amorphous InGaZnO4 of low density (5.53 g/cm³), O atom (bonded to 2 In and 1 Ga; 3.81 Å from the defect) at an O vacancy (charge 0; the missing O was bonded to 2 In and 1 Ga; nearest metals Ga at 1.8 Å, In at 1.8 Å, In at 2.7 Å, Ga at 2.9 Å and Zn at 3.3 Å) | DFT (r2SCAN) (remark: such values missed their lab check; a learned potential made the glass) | nuclear quadrupole coupling constant C_Q of ¹⁷O 5.30 MHz | EFG asymmetry parameter η 0.63
In₂O₃ in the amorphous state, O atom (bonded to 4 In; 3.43 Å from the defect) at an O vacancy holding one H (charge +1; as H on metal; the missing O was bonded to 3 In; nearest metals In at 1.6 Å, In at 2.2 Å, In at 2.4 Å, In at 3.1 Å and In at 3.8 Å) | HSE06 on r2SCAN geometries (remark: such values missed their lab check; a learned potential made the glass; includes a lasting rearrangement of the glass; the sign means little, as η is near 1) | nuclear quadrupole coupling constant C_Q of ¹⁷O 1.95 MHz
amorphous Ga-Zn oxide (Ga:Zn = 1:1), O atom (bonded to 1 Ga and 2 Zn; 2.88 Å from the defect) at an O vacancy holding two H (charge 0; as two H on metals; the missing O was bonded to 2 Ga and 2 Zn; nearest metals Ga at 1.9 Å, Zn at 2.3 Å, Zn at 2.7 Å, Zn at 3.0 Å and Ga at 3.0 Å) | HSE06 on r2SCAN geometries (remark: such values missed their lab check; a learned potential made the glass) | nuclear quadrupole coupling constant C_Q of ¹⁷O 4.62 MHz
amorphous indium-zinc oxide (1:3 In:Zn), O atom (bonded to 3 Zn; 3.31 Å from the defect) at an O vacancy (charge +2; the missing O was bonded to 4 Zn; nearest metals Zn at 2.4 Å, Zn at 2.5 Å, Zn at 2.5 Å, Zn at 2.6 Å and Zn at 2.8 Å) | HSE06 on r2SCAN geometries (remark: such values missed their lab check; a learned potential made the glass; the sign means little, as η is near 1) | nuclear quadrupole coupling constant C_Q of ¹⁷O 4.68 MHz
amorphous InGaZnO_x (In/Ga/Zn molar ratio 1/1/4), O atom (bonded to 1 Ga and 3 Zn at 1.81 to 2.05 Å), no defects, quench #2 | HSE06 on r2SCAN geometries (remark: such values missed their lab check; a learned potential made the glass) | nuclear quadrupole coupling constant C_Q of ¹⁷O -1.89 MHz
amorphous InGaZnO_x (In/Ga/Zn molar ratio 10/1/1), O atom (bonded to 2 In and 1 Ga; 3.83 Å from the defect) at interstitial H (charge -1; as H on metal; nearest metals In at 1.9 Å, In at 2.3 Å, In at 2.9 Å, Ga at 3.1 Å and Ga at 3.4 Å) | LAK on r2SCAN geometries (remark: such values missed their lab check; a learned potential made the glass; usually not the lowest form at this charge) | nuclear quadrupole coupling constant C_Q of ¹⁷O 5.44 MHz
amorphous In-Ga-Zn oxide (In:Ga:Zn = 3:1:1), O atom (bonded to 4 In at 2.14 to 2.35 Å), defect-free, quenched sample 3 | DFT (r2SCAN) (remark: such values missed their lab check; a learned potential made the glass; the sign means little, as η is near 1) | nuclear quadrupole coupling constant C_Q of ¹⁷O -2.81 MHz | EFG asymmetry parameter η 0.96
amorphous InGaZnO_x (In/Ga/Zn molar ratio 4/2/3), O atom (bonded to 4 In at 2.16 to 2.39 Å), no defects, quench #6 | DFT (r2SCAN) (remark: such values missed their lab check; a learned potential made the glass) | nuclear quadrupole coupling constant C_Q of ¹⁷O 2.19 MHz | EFG asymmetry parameter η 0.30
amorphous InGaZnO_x (In/Ga/Zn molar ratio 3/1/2), O atom (bonded to 1 In and 3 Zn; 3.17 Å from the defect) at an O vacancy holding two H (charge 0; as two H on metals; the missing O was bonded to 2 In and 1 Ga; nearest metals In at 1.8 Å, Ga at 2.1 Å, In at 2.4 Å, Ga at 3.1 Å and Zn at 3.4 Å) | HSE06 on r2SCAN geometries (remark: such values missed their lab check; a learned potential made the glass; includes a lasting rearrangement of the glass) | nuclear quadrupole coupling constant C_Q of ¹⁷O 2.90 MHz
amorphous InGaZnO_x (In/Ga/Zn molar ratio 2/1/2), O atom (bonded to 1 In and 2 Ga; to 2 In and 2 Ga without the defect; 3.32 Å from the defect) at an O vacancy (charge +2; the missing O was bonded to 2 In, 1 Ga and 1 Zn; nearest metals Zn at 1.9 Å, Ga at 2.0 Å, In at 2.4 Å, In at 2.6 Å and Ga at 3.3 Å) | LAK on r2SCAN geometries (remark: such values missed their lab check; a learned potential made the glass) | nuclear quadrupole coupling constant C_Q of ¹⁷O 4.32 MHz
amorphous In-Ga-Zn oxide (In:Ga:Zn = 1:3:6), O atom (bonded to 1 Ga and 2 Zn at 1.80 to 1.99 Å), defect-free, quenched sample 2 | HSE06 on r2SCAN geometries (remark: such values missed their lab check; a learned potential made the glass) | nuclear quadrupole coupling constant C_Q of ¹⁷O 5.78 MHz
amorphous InGaZnO_x (In/Ga/Zn molar ratio 5/1/6), O atom (bonded to 3 In and 1 Zn at 2.09 to 2.28 Å), no defects, quench #3 | HSE06 on r2SCAN geometries (remark: such values missed their lab check; a learned potential made the glass) | nuclear quadrupole coupling constant C_Q of ¹⁷O -1.18 MHz